Computed values

We ran r2SCAN meta-GGA on Ge (Fd-3m) with Ti on 0.781% of the Ge sites (3.4×10²⁰ cm⁻³) (periodic array of neutral dopants, at the undoped r2SCAN lattice, site symmetry -43m) (remark: not checked against measurements) and found that its mean nearest-neighbor distance of Ti is 2.516 Å, its displacement of Ti from the lattice site is 0.00 Å and its mean nearest-neighbor distance of the replaced atom in the undoped host is 2.458 Å.